Calculated properties

crystal; symmetry; theory; result
CsSrI3; Cmcm; r²SCAN+U ΔSCF, scaled to measurement; estimated E_abs (Ce³⁺, lowest 4f→5d) 3.19 eV
Mg13Cu15Be5 intermetallic; Cm; r²SCAN; V/N 14.0 Å³ per atom
Be3GeTe5; P1; r²SCAN+rVV10; net magnetic moment μ 0.00 Bohr magnetons per atom
NiSbO4; Cmmm; r²SCAN; "modulus of rigidity (G) 63 GPa; Young modulus 172 GPa"